Relaxed structures from a DFT study of interstitial Na at the threading mixed (a+c) dislocation in GaN (P63mc)

They can include metastable forms and reference structures, such as a clean host or a free molecule. Learned potentials proposed many of the starting structures, and made any amorphous part.

The defect in the dipole's cell (Ga336N336Na, charge -1), relaxed in r2SCAN:
673
Lattice="19.2073 -19.3712 2.4399 18.9034 19.3712 -3.2153 0 0 10.3674" pbc="T T T"
N 21.732 9.212 -1.755
N 17.023 11.978 -1.792
N 23.37 11.989 -1.762
N 20.219 11.976 -1.705
N 15.735 14.821 -1.59
N 18.859 14.762 -1.554
N 21.996 14.758 -1.58
Ga 28.048 7.445 -1.506
Ga 13.723 10.145 -1.542
Ga 15.314 7.285 -1.369
Ga 26.463 10.159 -1.359
N 20.69 17.542 -1.357
N 17.528 17.581 -1.317
Ga 24.921 7.422 -1.199
Ga 16.927 10.111 -1.231
Ga 23.318 10.155 -1.157
Ga 15.427 12.949 -1.203
Ga 24.964 12.913 -1.157
Ga 26.622 4.716 -1.142
Ga 18.559 7.348 -1.127
Ga 21.765 7.388 -1.078
Ga 20.14 10.129 -1.113
Ga 18.63 12.897 -1.051
Ga 23.501 4.655 -0.956
Ga 21.813 12.905 -1.042
Ga 20.328 4.617 -0.923
Ga 20.449 15.676 -0.857
Ga 28.594 2.085 -0.825
Ga 17.307 15.699 -0.842
Ga 22.27 1.876 -0.671
Ga 25.42 1.939 -0.743
Ga 32.229 1.24 -0.569
Ga 19.117 1.832 -0.649
Ga 19.141 18.46 -0.626
Ga 30.332 -0.533 -0.528
Ga 35.4 1.016 -0.543
N 32.574 4.78 -0.357
N 7.088 4.634 -0.273
Ga 12.849 0.543 -0.129
Ga 34.177 3.783 -0.083
N 10.365 4.571 -0.106
N 8.853 7.368 -0.075
Ga 28.895 -3.275 0.02
Ga 9.894 0.844 0.043
Ga 3.601 0.925 0.094
Ga 6.755 0.916 0.064
N 10.501 10.133 0.062
N 12.127 7.301 0.225
Ga 16.765 -3.797 0.299
Ga 5.456 3.696 0.282
Ga 8.666 3.666 0.342
N 29.559 4.797 0.265
N 13.741 4.394 0.42
N 27.986 7.469 0.434
N 13.776 10.087 0.433
Ga 7.205 6.459 0.45
Ga 11.937 3.576 0.565
Ga 10.431 6.409 0.641
N 15.351 7.253 0.605
N 26.418 10.182 0.585
N 12.203 -4.777 0.729
Ga 31.193 4.076 0.725
N 24.898 7.418 0.746
N 16.946 10.112 0.737
Ga 15.389 -6.59 0.827
N 26.594 4.692 0.8
N 18.576 7.328 0.836
N 20.138 10.133 0.843
N 23.295 10.166 0.792
N 24.917 12.947 0.791
N 15.422 12.953 0.768
N 10.65 -7.443 0.892
Ga 31.453 -6.369 0.92
N 17.123 4.498 0.921
Ga 29.611 6.601 0.887
N 21.765 7.377 0.875
Ga 12.093 9.189 0.862
N 18.617 12.917 0.909
N 21.783 12.93 0.912
N 20.352 4.585 1.036
N 23.509 4.633 0.994
Ga 13.684 6.285 1.028
Ga 13.844 -9.276 1.076
N 28.638 2.01 1.126
Ga 28.027 9.269 1.068
Ga 13.784 11.936 1.135
N 17.243 15.735 1.113
N 20.397 15.714 1.096
N 31.732 -4.459 1.184
Ga 13.84 -4.058 1.185
N 33.579 -1.629 1.181
N 25.447 1.904 1.212
Ga 15.313 9.138 1.216
N 7.569 -7.393 1.253
Ga 12.279 -6.587 1.339
N 9.243 -4.671 1.282
N 15.99 1.648 1.336
N 19.141 1.786 1.309
N 22.296 1.845 1.285
Ga 26.508 6.532 1.31
N 19.098 18.505 1.327
N 30.304 -0.539 1.395
N 35.4 1.049 1.413
N 32.251 1.314 1.368
Ga 28.199 3.839 1.391
Ga 16.965 6.391 1.412
Ga 18.531 9.197 1.435
Ga 24.892 9.247 1.353
Ga 16.974 11.978 1.428
Ga 10.699 -9.245 1.507
N 6.2 -4.612 1.526
Ga 33.385 -3.547 1.492
N 24.165 -0.905 1.547
N 27.264 -0.774 1.485
Ga 23.373 6.485 1.517
Ga 21.733 9.225 1.476
Ga 20.191 11.974 1.523
Ga 23.366 11.989 1.473
N 11.208 -1.988 1.568
N 21.025 -0.954 1.612
Ga 15.573 3.524 1.564
Ga 20.194 6.452 1.552
Ga 15.559 14.813 1.617
N 8.082 -1.85 1.704
N 14.747 -1.363 1.691
N 17.866 -1.048 1.696
Ga 18.794 3.657 1.729
Ga 21.982 3.707 1.746
Ga 25.122 3.753 1.655
Ga 18.789 14.745 1.669
Ga 21.958 14.746 1.652
Ga 9.178 -6.508 1.794
N 26.033 -3.663 1.811
N 29.038 -3.408 1.828
N 4.937 -1.83 1.801
N 12.826 0.572 1.8
Ga 10.842 -3.824 1.859
N 22.923 -3.703 1.862
Ga 35.211 -0.835 1.881
Ga 27.105 1.084 1.926
N 34.147 3.86 1.851
Ga 17.487 17.545 1.908
Ga 20.651 17.52 1.87
N 19.813 -3.743 1.977
Ga 32.124 -0.631 1.951
N 3.623 0.947 2.049
N 6.778 0.942 2.018
N 9.907 0.884 1.994
Ga 20.772 0.919 2.039
Ga 23.929 0.965 1.987
Ga 30.361 1.443 2.006
N 23.084 -14.724 2.141
N 21.589 -6.491 2.143
N 24.772 -6.47 2.092
Ga 17.643 0.84 2.081
N 19.921 -14.711 2.219
N 24.824 -11.977 2.243
N 23.251 -9.236 2.228
N 28.025 -6.436 2.205
N 16.739 -3.88 2.234
Ga 7.795 -3.708 2.158
Ga 25.801 -1.778 2.248
Ga 28.933 -1.576 2.215
Ga 14.646 0.584 2.239
Ga 33.865 2.001 2.175
N 5.478 3.717 2.239
N 21.63 -11.982 2.27
N 20.079 -9.253 2.344
N 26.467 -9.22 2.276
N 18.451 -6.541 2.35
Ga 4.682 -3.689 2.299
Ga 22.651 -1.833 2.312
N 8.695 3.699 2.304
N 16.793 -14.656 2.416
N 18.474 -11.972 2.441
Ga 19.51 -1.878 2.401
Ga 12.874 -1.394 2.403
Ga 9.72 -0.999 2.398
N 7.22 6.472 2.41
Ga 16.367 -2.034 2.516
Ga 3.391 -0.918 2.542
Ga 6.55 -0.926 2.481
N 11.968 3.6 2.522
N 31.069 3.762 2.538
Ga 19.651 -18.438 2.59
N 16.929 -9.261 2.616
Ga 21.417 -4.627 2.635
Ga 24.534 -4.594 2.564
Ga 27.698 -4.529 2.55
N 10.463 6.426 2.608
Ga 11.567 1.707 2.72
Ga 8.399 1.822 2.741
Ga 5.233 1.852 2.741
Ga 21.493 -15.679 2.755
N 15.336 -11.94 2.764
Ga 23.204 -7.382 2.792
Ga 26.41 -7.343 2.818
N 15.33 -6.562 2.765
N 31.397 -6.631 2.83
Ga 18.349 -4.688 2.831
Ga 2.073 1.852 2.781
N 29.548 6.537 2.824
N 12.115 9.188 2.84
Ga 18.36 -15.659 2.88
Ga 23.223 -12.909 2.856
Ga 21.685 -10.157 2.924
Ga 24.859 -10.133 2.884
Ga 20.065 -7.417 2.924
Ga 32.678 4.675 2.89
Ga 20.066 -12.915 2.955
Ga 28.066 -10.144 3.006
N 13.785 -9.244 3.015
N 13.718 -3.774 3.002
Ga 7.103 4.608 2.952
N 13.742 6.296 3.007
N 27.977 9.239 3.008
Ga 18.544 -10.168 3.117
Ga 29.657 -7.365 3.114
Ga 31.561 -4.634 3.142
Ga 10.366 4.534 3.108
Ga 8.835 7.356 3.148
N 13.754 12.044 3.085
Ga 16.94 -12.888 3.196
N 12.207 -11.899 3.208
Ga 16.955 -7.446 3.225
N 15.329 9.164 3.189
N 12.215 -6.528 3.278
Ga 15.302 -4.725 3.321
N 28.1 3.741 3.33
N 26.453 6.487 3.253
N 24.865 9.229 3.299
Ga 10.441 10.123 3.304
N 10.642 -9.21 3.447
N 16.988 6.379 3.377
Ga 12.084 7.298 3.433
N 18.543 9.198 3.396
N 21.727 9.215 3.429
N 16.987 12.006 3.396
N 23.365 11.991 3.422
Ga 15.41 -10.149 3.453
N 33.278 -3.534 3.483
N 15.536 3.524 3.511
Ga 29.702 4.74 3.511
N 20.185 6.43 3.508
N 23.342 6.453 3.466
N 20.205 11.983 3.48
Ga 13.833 -12.808 3.61
N 25.061 3.697 3.601
N 18.822 14.769 3.624
N 21.982 14.76 3.603
N 15.596 14.89 3.597
Ga 13.836 -7.451 3.672
N 9.116 -6.464 3.737
N 18.76 3.626 3.687
N 21.937 3.665 3.699
Ga 13.765 4.424 3.652
Ga 28.047 7.444 3.678
Ga 13.693 10.154 3.665
N 10.742 -3.737 3.793
N 35.159 -0.809 3.826
Ga 15.307 7.292 3.819
Ga 26.462 10.158 3.825
N 20.687 17.543 3.825
Ga 12.268 -10.113 3.877
N 32.111 -0.627 3.892
N 23.871 0.915 3.942
N 27.051 1.01 3.884
N 30.289 1.318 3.944
N 17.528 17.594 3.865
Ga 12.352 -4.73 3.976
N 17.598 0.796 4.031
N 20.721 0.87 3.993
Ga 26.622 4.714 4.042
Ga 24.92 7.422 3.984
Ga 16.912 10.128 3.951
Ga 23.316 10.156 4.026
Ga 24.961 12.913 4.027
Ga 15.381 12.99 3.988
Ga 10.716 -7.422 4.138
N 7.725 -3.656 4.103
N 33.855 2.074 4.123
Ga 17.079 4.56 4.135
Ga 18.554 7.355 4.057
Ga 21.763 7.39 4.106
Ga 20.134 10.133 4.07
Ga 18.614 12.903 4.137
Ga 21.807 12.906 4.143
N 4.625 -3.646 4.248
N 25.747 -1.827 4.208
N 28.883 -1.681 4.155
N 14.608 0.553 4.171
Ga 23.501 4.655 4.229
N 22.597 -1.883 4.266
N 12.82 -1.32 4.338
Ga 20.326 4.619 4.26
Ga 17.27 15.713 4.329
Ga 20.433 15.678 4.324
N 19.457 -1.935 4.355
Ga 33.517 -1.782 4.39
N 6.492 -0.877 4.436
N 9.66 -0.945 4.357
Ga 25.424 1.932 4.441
Ga 28.595 2.074 4.357
N 19.667 -18.411 4.546
Ga 7.593 -7.391 4.495
Ga 9.271 -4.694 4.527
N 24.48 -4.638 4.519
N 27.583 -4.609 4.502
N 16.364 -2.115 4.465
N 3.341 -0.874 4.495
Ga 19.116 1.833 4.535
Ga 22.27 1.877 4.512
N 21.354 -4.674 4.584
Ga 35.368 0.973 4.629
Ga 32.221 1.216 4.603
Ga 15.97 1.728 4.558
Ga 19.146 18.464 4.561
N 21.506 -15.658 4.708
N 23.165 -7.405 4.745
Ga 27.261 -0.768 4.729
Ga 30.316 -0.554 4.66
N 11.504 1.793 4.677
N 2.027 1.895 4.733
N 5.192 1.895 4.695
N 8.36 1.872 4.697
N 18.358 -15.633 4.828
N 23.226 -12.897 4.81
N 24.852 -10.139 4.841
N 26.375 -7.378 4.78
N 18.264 -4.749 4.774
Ga 6.186 -4.625 4.764
N 30.674 -4.625 4.835
Ga 11.154 -2.072 4.803
Ga 21.006 -0.915 4.84
Ga 24.148 -0.872 4.775
N 32.577 4.775 4.825
N 20.053 -12.902 4.904
N 21.661 -10.16 4.874
N 20.009 -7.441 4.87
Ga 29.067 -3.51 4.906
Ga 8.048 -1.881 4.932
Ga 14.72 -1.28 4.931
Ga 17.849 -0.985 4.92
N 7.089 4.639 4.913
N 28.068 -10.161 4.973
Ga 4.903 -1.85 5.03
N 16.907 -12.868 5.137
N 18.503 -10.171 5.06
N 29.589 -7.419 5.065
Ga 22.904 -3.671 5.097
Ga 26.019 -3.625 5.058
Ga 12.848 0.544 5.055
Ga 34.175 3.768 5.098
N 10.366 4.578 5.079
N 8.857 7.385 5.115
N 16.88 -7.48 5.167
Ga 19.801 -3.706 5.214
Ga 9.893 0.846 5.227
Ga 6.753 0.917 5.248
Ga 18.128 -17.495 5.308
Ga 24.747 -6.443 5.313
N 15.178 -4.819 5.257
Ga 3.595 0.924 5.278
N 10.506 10.18 5.273
Ga 23.114 -14.752 5.371
N 15.351 -10.169 5.393
Ga 21.585 -6.467 5.375
Ga 27.951 -6.405 5.413
N 29.562 4.794 5.449
N 12.128 7.319 5.408
Ga 19.965 -14.753 5.456
N 13.765 -12.85 5.549
Ga 21.657 -11.994 5.505
Ga 24.831 -11.985 5.47
Ga 23.254 -9.224 5.46
Ga 26.448 -9.211 5.498
Ga 16.762 -3.796 5.483
Ga 5.456 3.698 5.466
Ga 8.666 3.669 5.526
Ga 20.104 -9.245 5.582
N 13.759 -7.488 5.612
Ga 18.471 -6.514 5.591
N 13.74 4.404 5.604
Ga 7.21 6.468 5.637
N 27.987 7.467 5.617
N 13.742 10.175 5.628
Ga 16.863 -14.714 5.657
Ga 18.523 -11.993 5.681
N 12.204 -10.144 5.815
Ga 31.179 -6.496 5.793
Ga 11.937 3.581 5.75
Ga 10.433 6.42 5.825
N 15.339 7.282 5.789
N 26.418 10.18 5.768
Ga 16.976 -9.273 5.859
N 12.2 -4.777 5.913
Ga 31.197 4.071 5.907
N 24.898 7.417 5.93
N 16.941 10.125 5.915
N 15.424 12.998 5.949
Ga 15.401 -11.98 6.006
Ga 15.387 -6.591 6.011
N 26.595 4.691 5.984
N 18.573 7.333 6.018
N 20.136 10.132 6.026
N 23.295 10.164 5.976
N 24.919 12.945 5.975
N 10.648 -7.444 6.076
N 17.12 4.507 6.104
Ga 29.613 6.598 6.07
N 21.765 7.376 6.059
Ga 12.09 9.214 6.051
N 18.618 12.919 6.096
N 21.786 12.928 6.096
N 20.351 4.586 6.219
N 23.511 4.63 6.178
Ga 13.682 6.297 6.213
Ga 13.689 12.099 6.245
Ga 13.843 -9.277 6.26
N 33.607 -1.567 6.347
N 28.644 2.007 6.31
Ga 28.028 9.268 6.252
N 20.429 15.717 6.275
N 17.333 15.755 6.277
N 7.567 -7.392 6.437
Ga 13.837 -4.059 6.369
N 25.455 1.896 6.397
Ga 15.293 9.181 6.395
Ga 12.276 -11.941 6.451
Ga 12.278 -6.588 6.523
N 9.241 -4.671 6.466
Ga 31.085 -3.885 6.549
N 32.249 1.345 6.542
N 15.991 1.65 6.519
N 19.142 1.788 6.493
N 22.299 1.844 6.468
Ga 26.508 6.531 6.494
Ga 24.892 9.245 6.537
N 19.122 18.515 6.513
N 30.327 -0.541 6.587
N 35.405 1.078 6.583
Ga 28.2 3.837 6.572
Ga 16.958 6.403 6.593
Ga 18.525 9.201 6.618
Ga 16.961 11.984 6.608
Ga 10.698 -9.246 6.69
N 6.195 -4.611 6.71
N 24.174 -0.907 6.73
N 27.283 -0.796 6.674
Ga 15.575 3.527 6.749
Ga 20.192 6.454 6.735
Ga 23.373 6.484 6.7
Ga 21.732 9.224 6.66
Ga 20.192 11.971 6.706
Ga 23.368 11.987 6.657
N 11.207 -1.987 6.752
N 21.03 -0.954 6.796
Ga 25.125 3.749 6.837
Ga 21.977 14.744 6.835
Ga 15.688 14.832 6.828
N 29.198 -3.44 6.892
N 8.081 -1.85 6.888
N 14.748 -1.362 6.875
N 17.869 -1.048 6.88
Ga 18.794 3.66 6.912
Ga 21.983 3.706 6.929
Ga 18.836 14.746 6.854
Ga 9.176 -6.508 6.978
Ga 10.84 -3.823 7.043
N 22.947 -3.701 7.049
N 26.106 -3.651 7.017
Ga 33.397 -3.396 6.971
N 4.935 -1.829 6.984
N 12.826 0.574 6.984
N 34.147 3.871 7.033
Ga 35.234 -0.793 7.06
Ga 32.152 -0.582 7.137
Ga 27.115 1.075 7.102
Ga 20.666 17.521 7.054
Ga 17.514 17.556 7.087
N 19.822 -3.744 7.162
N 3.624 0.949 7.232
N 6.778 0.943 7.202
N 9.907 0.886 7.177
Ga 20.774 0.92 7.223
Ga 23.932 0.964 7.17
Ga 30.368 1.466 7.196
N 18.078 -17.45 7.258
N 23.082 -14.724 7.325
N 21.592 -6.49 7.327
N 24.777 -6.465 7.273
Ga 7.792 -3.707 7.342
Ga 28.945 -1.597 7.342
Ga 17.644 0.841 7.265
N 19.914 -14.719 7.404
N 24.826 -11.973 7.428
N 23.253 -9.232 7.413
N 28.018 -6.398 7.379
N 16.743 -3.879 7.417
Ga 25.806 -1.773 7.439
Ga 14.647 0.585 7.422
Ga 33.87 2.015 7.361
N 5.482 3.723 7.423
N 21.629 -11.983 7.454
N 20.08 -9.253 7.528
N 26.472 -9.205 7.461
N 18.453 -6.541 7.534
Ga 4.676 -3.689 7.481
Ga 22.658 -1.831 7.496
N 8.696 3.703 7.488
N 16.789 -14.664 7.599
N 18.473 -11.975 7.625
Ga 19.513 -1.878 7.585
Ga 12.875 -1.392 7.586
Ga 9.719 -0.998 7.582
N 7.233 6.489 7.596
Ga 24.573 -4.589 7.737
Ga 27.795 -4.5 7.724
Ga 16.369 -2.034 7.7
Ga 3.391 -0.917 7.725
Ga 6.549 -0.926 7.664
N 11.968 3.603 7.707
N 31.067 3.765 7.722
Ga 19.64 -18.445 7.775
N 16.93 -9.262 7.8
N 31.314 -6.342 7.754
Ga 21.431 -4.626 7.818
N 10.469 6.434 7.791
Ga 21.49 -15.681 7.939
N 15.336 -11.942 7.948
N 15.331 -6.563 7.949
Ga 11.567 1.709 7.903
Ga 8.399 1.824 7.925
Ga 5.235 1.856 7.924
Ga 23.224 -12.907 8.04
Ga 23.21 -7.376 7.975
Ga 26.424 -7.323 8.002
Ga 18.355 -4.687 8.014
Ga 2.076 1.855 7.964
N 29.548 6.539 8.007
N 12.135 9.196 8.024
Ga 18.351 -15.674 8.061
Ga 20.065 -12.919 8.139
Ga 21.687 -10.157 8.107
Ga 24.865 -10.125 8.067
Ga 20.067 -7.416 8.107
Ga 7.109 4.618 8.135
Ga 32.677 4.679 8.075
Ga 28.074 -10.117 8.203
N 13.786 -9.245 8.199
N 13.72 -3.776 8.186
N 13.744 6.296 8.191
N 27.978 9.239 8.192
N 13.82 12.022 8.243
Ga 18.544 -10.169 8.3
Ga 29.715 -7.256 8.264
Ga 10.367 4.54 8.291
Ga 8.852 7.384 8.329
Ga 16.939 -12.894 8.38
N 12.209 -11.901 8.391
Ga 16.956 -7.447 8.409
N 26.454 6.488 8.437
N 15.351 9.15 8.364
N 12.216 -6.529 8.462
Ga 15.305 -4.726 8.504
N 28.1 3.745 8.512
N 24.867 9.229 8.482
Ga 10.502 10.208 8.464
Ga 15.411 -10.151 8.636
N 10.643 -9.211 8.631
N 16.994 6.374 8.558
N 23.343 6.452 8.649
Ga 12.086 7.305 8.618
N 18.555 9.187 8.578
N 15.537 3.524 8.695
Ga 29.702 4.744 8.695
N 20.189 6.426 8.691
Ga 13.835 -12.812 8.793
N 33.534 -3.369 8.842
N 25.061 3.698 8.783
Ga 13.764 4.423 8.834
Ga 13.838 -7.452 8.856
N 9.118 -6.466 8.92
N 18.762 3.624 8.87
N 21.938 3.663 8.883
N 10.745 -3.738 8.976
N 35.232 -0.728 9.008
Ga 12.269 -10.115 9.06
N 32.138 -0.59 9.075
N 23.872 0.914 9.125
N 27.05 1.023 9.059
N 30.293 1.334 9.131
Ga 12.355 -4.731 9.16
Na 31.553 -4.362 9.248
N 17.599 0.795 9.214
N 20.723 0.869 9.176
Ga 10.717 -7.423 9.321
N 7.73 -3.657 9.286
N 28.894 -1.662 9.31
N 33.865 2.092 9.312
Ga 17.081 4.557 9.318
N 4.636 -3.646 9.43
N 22.602 -1.885 9.449
N 25.757 -1.822 9.395
N 14.609 0.553 9.355
N 19.46 -1.936 9.538
N 12.821 -1.322 9.521
N 9.663 -0.946 9.54
N 16.366 -2.115 9.648
Ga 33.612 -1.657 9.605
N 6.497 -0.878 9.619
N 19.668 -18.407 9.73
Ga 7.594 -7.393 9.678
Ga 9.274 -4.696 9.711
N 24.508 -4.641 9.69
N 27.718 -4.565 9.685
N 3.351 -0.872 9.678
Ga 15.971 1.727 9.742
N 21.366 -4.674 9.766
N 21.509 -15.654 9.892
N 23.184 -7.398 9.93
Ga 6.194 -4.626 9.947
Ga 27.252 -0.73 9.914
N 11.506 1.791 9.86
N 2.036 1.899 9.916
N 5.195 1.895 9.877
N 8.362 1.87 9.88
N 18.361 -15.624 10.008
N 23.233 -12.89 9.994
N 24.868 -10.125 10.025
N 26.428 -7.345 9.969
N 18.269 -4.749 9.957
Ga 11.156 -2.074 9.986
Ga 21.008 -0.916 10.024
Ga 24.148 -0.871 9.964
N 20.057 -12.898 10.086
N 21.668 -10.156 10.057
N 20.017 -7.439 10.054
Ga 8.051 -1.882 10.116
Ga 14.721 -1.28 10.114
Ga 17.85 -0.986 10.103
N 18.506 -10.168 10.244
N 28.106 -10.11 10.166
Ga 26.029 -3.627 10.233
Ga 4.91 -1.851 10.214
N 16.91 -12.864 10.32
N 29.772 -7.251 10.263
Ga 22.917 -3.674 10.279
N 16.884 -7.479 10.351
N 15.181 -4.819 10.44
Ga 19.808 -3.707 10.396
Ga 18.134 -17.482 10.489
Ga 24.771 -6.442 10.502
Ga 19.968 -14.748 10.639
Ga 23.118 -14.748 10.555
N 15.353 -10.167 10.577
Ga 23.263 -9.22 10.643
Ga 21.595 -6.466 10.559
Ga 28.037 -6.394 10.612
N 13.765 -12.848 10.732
Ga 21.661 -11.991 10.688
Ga 24.838 -11.976 10.653
Ga 26.466 -9.192 10.683
Ga 16.865 -14.709 10.84
Ga 20.108 -9.244 10.765
N 13.761 -7.487 10.795
Ga 18.476 -6.514 10.774
Ga 18.526 -11.99 10.865
N 12.205 -10.143 10.999
Ga 16.978 -9.273 11.042
Ga 15.402 -11.979 11.19
Ga 12.277 -11.939 11.635
N 18.101 -17.423 12.442
